Calculated properties

compound & space group & case & theory & remark & result & experimental value \\
\hline
Pd$_{6}$Ga$_{8}$Al & R$\bar{3}$ & - & MACE-MPA-0 (machine-learned potential) & without LO-TO splitting & highest Γ-point phonon frequency 282 cm-1 & - \\
Hf2PtSe3Te3 & Cm & sheet, 1 layer & r2SCAN+D3(BJ)+SOC & doubtful: it includes the strain energy of another functional's geometry & E$_{f}$ -0.85 eV/atom & - \\
Ga$_{2}$SbS$_{4}$ (100) & I4/m & 14.4-Å-thick slab & DFT (PBEsol) & - & specific surface energy 0.22 J/m² & - \\
Sm$_{3}$SbO$_{3}$ (001) & C2/m & 10.5-Å-thick slab & DFT (PBEsol) & doubtful: the k-mesh, or the interpolation on it, may be too coarse & total magnetic moment per atom 2.25 μB per atom & - \\
ordered Ga$_{0.375}$Al$_{0.625}$P & Amm2 & - & vdW-DF3-opt1 & - & calculated largest spacing between adjacent energy levels near the Fermi level 1.537 eV; calculated energy separation between the highest filled and lowest empty states 1.537 eV & - \\
Nb5Ru3 & P4/mmm & (110) surface, 9.0 Å film & DFT (PBEsol) & - & D(E) averaged from about 0.2 eV below to about 0.2 eV above E$_{F}$ 0.951 states/eV per atom & - \\
AuAgCuIn & P3m1 & - & DFT (r2SCAN) & - & D(E) averaged from about 0.4 eV below to about 0.4 eV above E$_{F}$ 0.264 states/eV per atom & - \\
RuIrNi$_{2}$Al$_{4}$ & R$\bar{3}$m & Pt at the Ir position, substituted fraction x = 1/4 & optB88-vdW & - & D(E) averaged from about 0.4 eV below to about 0.4 eV above E$_{F}$ 0.480 states/eV per atom & - \\
Pb2CdSnTe4 & R3m & (11-20) surface, 11.2 Å film & MS1 & - & calculated minimum direct energy gap 0.759 eV & - \\
scheelite scandium orthovanadate (001) & - & 10.6-Å-thick slab & SevenNet-0+D3(BJ) (machine-learned potential) & - & specific surface energy 0.71 J/m² & - \\
Sc6Al2CO & Fm-3m & - & DFT (r2SCAN) & - & D(E) averaged from about 0.4 eV below to about 0.4 eV above E$_{F}$ 0.455 states/eV per atom & - \\
Hf$_{5}$Si$_{3}$ & P6$_{3}$/mcm & Co at the Si position, substituted fraction x = 1/12 & DFT (r2SCAN) & - & cell length a 7.841 angstrom; lattice parameter c 5.507 angstrom; average of the 11 shortest interatomic distances from the doping site 2.846 angstrom; per-atom volume change ΔV/V$_{0}$ -0.153 % & - \\
Cd3SSe2 & Cc & - & MACE-MPA-0 (machine-learned potential) & - & V/N 28.9 A^3/atom & - \\
Zr$_{6}$GeSb$_{2}$ & P31m & neutral Sb vacancy, 27-atom simulation cell, with respect to the elemental phases & PET-OMAD-S (machine-learned potential) & - & defect formation enthalpy ΔH$_{f}$ 3.77 eV & - \\
Al2PN & Cm & Zn substituting for Al (site 2 of 4), 16.7% Zn & DFT (PBEsol) & - & cell length a 6.096 angstrom; unit-cell parameter b 10.53 angstrom; lattice parameter c 5.449 angstrom; mean dopant–nearest-neighbour distance 1.989 angstrom; per-atom volume change ΔV/V$_{0}$ -0.256 % & - \\
CaLa2SnN & P2/m & S substituting for N, 1 in 6 & DFT (r2SCAN) & - & D(E) averaged from about 0.4 eV below to about 0.4 eV above E$_{F}$ 0.539 states/eV per atom & - \\
ZnHfN$_{2}$ (11$\bar{2}$0) & P3m1 & 8.1-Å-thick slab & HSE12 & doubtful: it includes the strain energy of another functional's geometry & specific surface energy 1.74 J/m² & - \\
PdAu$_{6}$ & P4/mmm & - & rev-vdW-DF2 & - & D(E) averaged from about 0.4 eV below to about 0.4 eV above E$_{F}$ 0.305 states/eV per atom & - \\
Co$_{5}$NiGa$_{6}$ & Cmmm & - & hybrid DFT (HSE06) & - & total magnetic moment per atom 0.43 μB per atom & - \\
GaAl3BAs5 & Imm2 & - & DFT (PBEsol) & - & longitudinal acoustic velocity (polycrystalline average) 5.735 km s⁻¹; polycrystalline transverse sound velocity 3.267 km s⁻¹; elastic-constant Debye temperature T$_{D}$ 392.4 K & - \\
Pd2Sn & P-62m & - & MACE-MPA-0 (machine-learned potential) & - & V/N 17.4 A^3/atom & - \\
Ir$_{4}$Ni$_{4}$Pd & I4/mmm & - & HSEsol & - & calculated E$_{gap}$ 0.00 eV & - \\
MnRu$_{2}$Sb & Fm$\bar{3}$m & Co at the Mn position, substituted fraction x = 1/8 & MACE-MPA-0 (machine-learned potential) & - & energy of substitution 0.97 eV & - \\
Zr$_{2}$Ni$_{2}$GaSb & I$\bar{4}$2d & - & hybrid DFT (HSE06) & - & calculated E$_{gap}$ 0.71 eV & - \\
ordered Hg$_{0.25}$Zn$_{0.75}$O & Pmn2$_{1}$ & Bi at the Hg position, substituted fraction x = 1/4 & DFT (PBEsol) & - & energy of substitution -1.12 eV & - \\
SrCaCu$_{2}$F$_{8}$ & I$\bar{4}$ & Cr at the Cu position (site 2 of 2), substituted fraction x = 1/8 & DD-r2SCANH & - & calculated energy separation between the highest filled and lowest empty states 3.765 eV; net spin magnetic moment per cell 9 μB; max. atomic spin moment m$_{s}$ 2.611 μB & - \\
TaNb$_{2}$Co$_{9}$ & - & slab model of the (0001) surface, thickness t ≈ 12 Å (ordered-cell indices), Ir substitution at the outermost Co sites & DFT (PBEsol) & - & D(E) averaged from about 0.2 eV below to about 0.2 eV above E$_{F}$ 1.076 states/eV per atom & - \\
Cd$_{6}$HgS$_{4}$Se$_{3}$ & R3m & neutral S self-interstitial, 42-atom simulation cell, with respect to the elemental phases & DFT-LDA & doubtful: it includes the strain energy of another functional's geometry & defect formation enthalpy ΔH$_{f}$ 0.77 eV & - \\
Y$_{2}$GeCl$_{2}$ & R$\bar{3}$m & isolated sheet, 2-layer stack & vdW-DF2 & - & CBM depth below vacuum 4.46 eV & - \\
Rh$_{2}$NiGa$_{3}$ (110) & P4/mmm & 8.5-Å-thick slab & SG4 & doubtful: it includes the strain energy of another functional's geometry & specific surface energy 1.43 J/m² & - \\
orthorhombic yttrium monoaluminate & - & - & rMS-RPBEl & doubtful: it includes the strain energy of another functional's geometry & E$_{f}$ -3.21 eV/atom & formation enthalpy = -1813.4 kJ/mol (perovskite, 298 K) \\
GaAlNAs (100) & Pmn2$_{1}$ & 6.9-Å-thick slab & DFT (r2SCAN) & - & IP 5.36 eV & - \\